r²SCAN gives Sc2ZrN3 in No. 12 a polarised reflectance contrast ΔR at 633 nm of 8 points, an avg. imaginary dielectric constant from band-to-band transitions (800–2500 nm) of 0.3, an average C_abs/V of a small sphere in water (λ = 700–1350 nm) of 33.8 μm² per μm³ and an average C_abs/V of a small sphere in water (λ = 400–700 nm) of 11.2 μm² per μm³.
r2SCAN+rVV10 predicts that Ag2CdSiTeSe3 in No. 8 has a formation energy from the elements of -0.34 eV atom⁻¹.
r²SCAN gives ZrMoAl in Amm2 a r2SCAN electron-phonon resistivity at room temperature in the lowest-resistivity direction, including any SOC correction of 105.68 uOhm cm.
r²SCAN predicts that the (001) Ba3Ag3Zn surface in No. 12 has a surface energy per unit area of 0.45 J m-2.
GGA-PBEsol predicts that CrB-type HfAl in No. 63 has a cell volume per atom of 18.5 A^3/atom.
BSE on r2SCAN gives Dy4Te3S4 in No. 12 a linear dichroism in S K-edge XAS of 0.15 Mb and an energy of the first S K-edge peak below the conduction band minimum (BSE) of -2.9 eV.
r2SCAN, of the electrons alone, at long wavelengths gives Sm2Ti2O7 in No. 227 a Δn of 0.000 and a refractive index of 2.344.
r²SCAN predicts that NaBa2O in No. 67 has a modulus of elasticity in shear of 5 GPa and a Young's modulus E of 14 GPa.
r²SCAN predicts that MgSnP2 in No. 122 has an a-axis lattice thermal conductivity at room temperature (r2SCAN, phonon BTE) of 18.48 W/(m·K), a κph(300 K) parallel to b from the Peierls–Boltzmann equation at the r²SCAN level of 18.48 W/(m·K), a c-axis lattice thermal conductivity at room temperature from the Boltzmann transport equation with r2SCAN of 21.48 W/(m·K), a phonon mean free path at 50% cumulative lattice thermal conductivity at room temperature (BTE, r2SCAN) of 255.6 nm, an isotopically pure average lattice thermal conductivity at room temperature (r2SCAN, BTE) of 20.65 W/(m·K) and a 4ph scattering rate Γ_4ph normalised by the total rate for heat-carrying modes at room temperature (BTE with r2SCAN force constants) of 8.0 %.
HSE predicts that wolframite InNbO4 has a formation energy from the elements of -2.33 eV atom⁻¹.
r²SCAN gives Zr4RuPd in No. 124 a root-mean-square Fermi speed ⟨v_F²⟩^(1/2) of 2.29 10⁵ m/s, an a-axis plasma frequency of 2.45 eV, a plasma frequency along the b axis of 2.45 eV and a ħω_p,c of 2.39 eV.
phonons alone in r2SCAN, at 300 K gives Ho3Ni6Al2 in No. 229 a r2SCAN electron mean free path at room temperature of 5.6 nm.